Computed values

bare Si(111)-(2×2) with adatoms and rest atoms, etch step SOCl2(g) → Cl (on 1 Si) + SOCl (on 1 Si) (SOCl2 breaking its S-Cl bond), 1.54 nm² cell / rev-vdW-DF2//r2SCAN+rVV10 (remark: not checked against measurements) / energy of adsorption before the reaction step (negative if bound) -0.60 eV / energy change from the separated reactants to the product -2.77 eV / energy of reaction ΔE_r for the same dissociation to the most energetically favorable product found (referenced to separated reactants, bonding not necessarily as written) -2.91 eV
amorphous Al2O3 with 7.2 F per nm², ligand transfer F* + Ga(NMe2)3 → NMe2* + GaF(NMe2)2, which hands NMe2 to a top Al atom (originally bonded to 2 O and 2 F), 1.11 nm² cell / ωB97M-V//r2SCAN+rVV10 (remark: r2SCAN+rVV10 missed its lab check on barriers; a higher saddle may lie on the way; one patch of a glass that a learned potential made; the surface is metastable, as it has a lower form) / activation energy from the adsorbed state 1.09 eV / transition state energy with respect to the separated reactants -1.12 eV / energy barrier of the back reaction from the adsorbed products 0.17 eV / effective barrier including desorption, defined as the largest rise from any state to a later state 2.44 eV
a-Ga-Zn-O (cation ratio Ga:Zn = 5:1), O atom (bonded to 1 Ga and 2 Zn; to 2 Ga and 2 Zn without the defect; 2.20 Å from the defect) at an O vacancy holding two H (charge 0; as two H on metals; the missing O was bonded to 2 Ga and 1 Zn; nearest metals Ga at 1.7 Å, Ga at 1.9 Å, Zn at 2.0 Å, Ga at 3.0 Å and Ga at 3.2 Å) / LAK on r2SCAN geometries (remark: such values missed their lab check; a learned potential made the glass) / oxygen-17 quadrupolar coupling C_Q 4.11 MHz
h-boron nitride, complex formed by Mg incorporated on the B sublattice and a B-on-N antisite defect (Mg(B)–B(N)), at the measured lattice, charge +3, atom: B with 3 N at 1.47 to 1.55 Å, part of the defect / DFT-r2SCAN / B Bader charge q (ground state) 2.19 e / change in B Bader charge relative to the perfect crystal -0.03 e
Al₃InAs₄ (P4̄3m, cubic), Nb incorporated on the Al sublattice (Nb(Al)), an ordered alloy / DD-RSH-CAM / emission bandwidth at 300 K for electron capture by a center of charge +1 0.22 eV
cubic diamond (carbon), Ni at an interstitial site (Niᵢ), charge +1, 1 unpaired electron, no free-carrier scattering / r2SCAN + T-matrix and Boltzmann transport (remark: this method missed its lab check on dopants that give free carriers; leaves out scattering by the defect's spin or reorientation; may not be converged in the phonon mesh; rough, as it's largely extrapolated to long waves; rough, as its electronic state depends on the k-points; rough, as an atom is too loosely held to be harmonic) / lattice thermal conductivity κ_L (300 K, 1e21 defects/cm³) 76.6 W/m·K
InGaZnO4 (P2/m), interstitial F next to interstitial F, with its cations ordered, net spin 1 μB at charge -1 and 0 μB at charge -2, in a metastable form at charge -2 / DD-r2SCAN (remark: one charge is never the lowest (negative U)) / (-1/-2) CTL above the VBM 2.48 eV / (-1/-2) CTL below the CBM 1.60 eV
reaction CHCCHC* → 2 CHC* on Ni/Si-terminated NiSi(010) (axes b < a < c) / harmonic transition-state theory on r2SCAN+rVV10//rev-vdW-DF2 (remark: the same calculation in rev-vdW-DF2 missed its lab check on barriers; the surface itself rearranges) / log10 of the forward rate constant in s⁻¹ at 200 °C -0.4 / log10 of the forward rate constant in s⁻¹ at 300 °C 2.2 / log10 of the forward rate constant in s⁻¹ at 400 °C 3.9 / log10 of the backward rate constant in site⁻¹ s⁻¹ at 300 °C and unit coverages 4.4
bare Ru(0001) surface, band of the symmetric Ru-N stretch of N bonded to two C and two Ru (mixed with the Ru-C stretch of CH2 bonded to N and Ru; one mode per cell) at the reacting site after the step NMe2* → MeN=CH2* + H* (earlier: NMe2 is adsorbed alone), 1.0 nm² cell / DFT-PBEsol (remark: the product may have lower forms) / ⟨d⟩ of the stretching bonds 2.087 angstrom
B-niobium(V) oxide (C2/c, monoclinic), Se incorporated on the O sublattice (Se(O)), on the 8f site with 2 Nb neighbours at a mean 1.94 Å / DFT-HSE06 (remark: the host's gap is unsure) / (+4/+2) CTL above the VBM 2.80 eV / (+4/+2) CTL below the CBM 1.29 eV / (+2/0) CTL above the VBM 2.82 eV / (+2/0) CTL below the CBM 1.26 eV
amorphous In-Ga-Zn oxide (In:Ga:Zn = 2:3:1), O atom (bonded to 1 In, 1 Ga and 2 Zn; 2.80 Å from the defect) at an O vacancy (charge +2; the missing O was bonded to 2 In, 1 Ga and 1 Zn; nearest metals In at 2.1 Å, Ga at 2.2 Å, In at 2.3 Å, Zn at 2.6 Å and In at 3.2 Å) / DFT-r2SCAN (remark: not checked against measurements; a learned potential made the glass; without the cell's charged background, about 0.2 eV higher per unit of positive charge; with the core hole its sign may differ) / initial-state O 1s core-level binding energy shift relative to the O average in the defect-free film 0.18 eV / initial-state chemical shift of the O 1s XPS binding energy from the same atom's defect-free value 0.29 eV
ferroelectric lithium niobate, Mo at an interstitial site (Moᵢ), with the pure elements as reservoirs / DFT-HSE06 (remark: a lower state may be missing; the guest may have taken a host atom's site; a hybrid suits this metal reservoir poorly; not checked against measurements) / charge-state +2 formation energy (E_F at the VB maximum) -5.31 eV